Calculated properties

[r2SCAN+rVV10] TcPoF6 (C2/m): Tc–F nearest-neighbor distance = 1.90 angstrom, Po–F nearest-neighbor distance = 2.27 angstrom
[r2SCAN] Ba2Au7As (P-4m2): Au–As nearest-neighbor distance = 2.67 angstrom, nearest-neighbour spacing d(Au–Au) = 2.67 angstrom, Ba–Au nearest-neighbor distance = 3.53 angstrom
[r2SCAN] Sc3HfNi8 (R3m): nearest-neighbour spacing d(Ni–Ni) = 2.41 angstrom, Hf–Ni nearest-neighbor distance = 2.81 angstrom, Sc–Ni nearest-neighbor distance = 2.81 angstrom
[r2SCAN] Pt2TiSi (Cmcm): Pt–Si nearest-neighbor distance = 2.40 angstrom, Ti–Si nearest-neighbor distance = 2.65 angstrom
[r2SCAN] SrGa4Al2 (Immm): Ga–Al nearest-neighbor distance = 2.49 angstrom, nearest-neighbour spacing d(Ga–Ga) = 2.53 angstrom, Sr–Ga nearest-neighbor distance = 3.28 angstrom
[r2SCAN+rVV10] PdZr6Cl15 (Im-3m): Zr–Cl nearest-neighbor distance = 2.56 angstrom, Pd–Zr nearest-neighbor distance = 2.57 angstrom
[r2SCAN] Y2RuAgC (P4/mmm): Ru–C nearest-neighbor distance = 1.94 angstrom, Y–C nearest-neighbor distance = 2.49 angstrom, Y–Ag nearest-neighbor distance = 3.16 angstrom
[r2SCAN+rVV10] BiPdTe (Pmn21): Pd–Te nearest-neighbor distance = 2.70 angstrom, Bi–Pd nearest-neighbor distance = 2.76 angstrom